First-principles data

| Crystal | Symmetry | System | Functional | Remark | Result |
|---|---|---|---|---|---|
| Rh<sub>3</sub>Ga | No. 221 | (311)-oriented surface, 11.4 Å slab | GGA-PBEsol | - | density of states within about 0.2 eV of the Fermi level 1.297 states/eV per atom |
| K2CuP | Cmcm | neutral P vacancy, 32-atom cell, from the pure elements | GGA-PBEsol | - | formation energy 3.60 eV |
| Ru<sub>3</sub>Co<sub>2</sub>Ni | No. 156 | (11-20)-oriented surface, 6.6 Å slab | r²SCAN | - | net magnetic moment 1.02 μB/atom |
| LiFeO<sub>3</sub> | No. 1 | Mn substituting for Fe (site 2 of 2), substituted fraction x = 1/6 | HSE | not the ground state | calculated widest gap near the Fermi level 1.601 eV; calculated gap between filled and empty levels 1.601 eV; net spin moment of the cell 17 μB; largest spin moment on one atom 2.665 μB |
| Ti2Pd2InBi | I-42d | (110) surface, 4.4 Å film | GGA-PBEsol | - | surface energy 1.40 J/m2 |
| Sc<sub>6</sub>WSb<sub>2</sub> | No. 157 | neutral Sc monovacancy (11-fold site), pure-element reservoirs, 27-atom supercell | SevenNet-l3i5 (machine-learned potential) | - | formation energy 1.73 eV |
| Mg<sub>4</sub>SeO<sub>3</sub> | No. 221 | - | GGA-PBEsol | - | longitudinal speed of sound in a polycrystal 7.605 km/s; transverse speed of sound in a polycrystal 4.601 km/s; elastic Debye temperature 651.6 K |
| VHg<sub>2</sub>Ga | No. 123 | - | DFT-LDA | - | density of states within about 0.4 eV of the Fermi level 0.860 states/eV per atom |
| Ba<sub>2</sub>SrIn<sub>2</sub>As<sub>2</sub>P<sub>2</sub> | No. 8 | - | r²SCAN0 | doubtful: it includes the strain energy of another functional's geometry | energy of mixing from Ba2SrIn2As4 and Ba2SrIn2P4 in the C2/m structure 3.322 meV/atom |
| aragonite CaCO3 | Pnma | (001) surface, 4.0 Å film | HSE | - | electron affinity 1.13 eV |
| GaAl<sub>3</sub>Sb<sub>4</sub> | No. 9 | neutral Al monovacancy (site 3 of 3), pure-element reservoirs, 32-atom supercell | GGA-PBEsol | - | formation energy 2.38 eV |
| TaWMoSi<sub>6</sub> | No. 107 | (110)-oriented surface, 4.5 Å slab | HSE | - | density of states within about 0.2 eV of the Fermi level 0.422 states/eV per atom |
| RbInMo2O8 | P-3m1 | F substituting for O (1-fold site), 1 in 24 | r²SCAN | - | net spin moment of the cell 1 μB |
| Sc<sub>5</sub>As<sub>4</sub>Se | No. 87 | (110)-oriented surface, 18.1 Å slab | GGA-PBEsol | - | calculated band gap 0.00 eV |
| YCo<sub>2</sub>Ge<sub>2</sub> | No. 129 | (100)-oriented surface, 4.0 Å slab | HSEsol | - | calculated band gap 0.00 eV |
| CoNi<sub>5</sub>Ga<sub>2</sub> | No. 139 | - | SCAN+rVV10 | - | net magnetic moment 0.39 μB/atom |